First-principles data

We ran r2SCAN on YHf3N4 (P63/mmc) and found that its single-crystal elastic constant C33 is 448.9 GPa, its single-crystal elastic constant C44 is 168.4 GPa, its Hill-averaged Poisson ratio is 0.225, its polycrystalline longitudinal sound velocity is 6.313 km s⁻¹, its v_t (polycrystal) is 3.762 km s⁻¹ and its elastic Debye temperature θ_D is 538.2 K. When HfTiAsSb (P63mc) is calculated with r2SCAN, the single-crystal elastic constant C33 is 171.9 GPa, the single-crystal elastic constant C44 is 96.04 GPa, the Hill-averaged Poisson ratio is 0.266, the polycrystalline longitudinal sound velocity is 4.639 km s⁻¹, the v_t (polycrystal) is 2.621 km s⁻¹ and the elastic Debye temperature θ_D is 314.3 K. When CsAuO (I4/mmm) is calculated with PBEsol, the single-crystal elastic constant C33 is 49.61 GPa, the single-crystal elastic constant C44 is 5.46 GPa, the Hill-averaged Poisson ratio is 0.333, the polycrystalline longitudinal sound velocity is 2.316 km s⁻¹, the v_t (polycrystal) is 1.160 km s⁻¹ and the elastic Debye temperature θ_D is 130.7 K. We ran PBEsol on MoCr3Al2C2 (P3m1) and found that its single-crystal elastic constant C33 is 373.5 GPa, its single-crystal elastic constant C44 is 144.4 GPa, its Hill-averaged Poisson ratio is 0.220, its polycrystalline longitudinal sound velocity is 8.046 km s⁻¹, its v_t (polycrystal) is 4.819 km s⁻¹ and its elastic Debye temperature θ_D is 705.7 K. We ran PBEsol on Sr4CaHg (P4/mmm) and found that its single-crystal elastic constant C33 is 21.05 GPa, its single-crystal elastic constant C44 is 12.23 GPa, its Hill-averaged Poisson ratio is 0.277, its polycrystalline longitudinal sound velocity is 2.746 km s⁻¹, its v_t (polycrystal) is 1.524 km s⁻¹ and its elastic Debye temperature θ_D is 144.8 K. We ran PBEsol on Pt3CuAl2 (P3m1) (on the lattice of Ni3CuAl2) and found that its single-crystal elastic constant C33 is 729.7 GPa, its single-crystal elastic constant C44 is 124.7 GPa, its Hill-averaged Poisson ratio is 0.359, its polycrystalline longitudinal sound velocity is 6.308 km s⁻¹, its v_t (polycrystal) is 2.957 km s⁻¹ and its elastic Debye temperature θ_D is 435.9 K. We ran vdW-DF2 on ZrInAl2 (P4/mmm) and found that its single-crystal elastic constant C33 is 121.1 GPa, its single-crystal elastic constant C44 is 31.74 GPa, its Hill-averaged Poisson ratio is 0.333, its polycrystalline longitudinal sound velocity is 4.522 km s⁻¹, its v_t (polycrystal) is 2.264 km s⁻¹ and its elastic Debye temperature θ_D is 277.0 K. When Ag6Cu (R-3) is calculated with r2SCAN, the single-crystal elastic constant C33 is 170.8 GPa, the single-crystal elastic constant C44 is 24.86 GPa, the Hill-averaged Poisson ratio is 0.382, the polycrystalline longitudinal sound velocity is 3.785 km s⁻¹, the v_t (polycrystal) is 1.657 km s⁻¹ and the elastic Debye temperature θ_D is 218.8 K.